DFT results

Crystal & Space group & Case & expt. & Theory & Remark & Theoretical energy gap [eV] \\
\hline
naquite (iron monosilicide) & - & +1% biaxial strain in the (111) plane & unstrained FeSi (P213): band gap 0.04 eV (approximate, correlated semiconductor, low-temperature gap) & GW (G0W0@PBE) & doubtful: the k-points may have missed a band edge, or a crossing of bands & 0.19 \\
W4SSe7 & Pm & +3.6% shear strain between [010] and [001] & - & GW (G0W0@PBE) & - & 1.14 \\
In2GaAlN4 & P3m1 & +1% biaxial strain in the (0001) plane & - & GW (G0W0@PBEsol) & - & 1.15 \\
Ti3AlO6 & R3 & - & - & rSCAN & - & 0.00 \\
InBi & Pm-3m & - & - & DFT-r2SCAN & - & 0.00 \\
YAgTi2O6 & I-42m & on the lattice of ScAgTi2O6 & - & DFT-PBEsol & - & 1.42 \\
BaAl2HfO6 & P4/mmm & - & - & HSE06@PBE & - & 3.81 \\
TlBiMo2O6 & Pmm2 & +3% biaxial strain in the (100) plane & - & rev-vdW-DF2 & - & 0.00 \\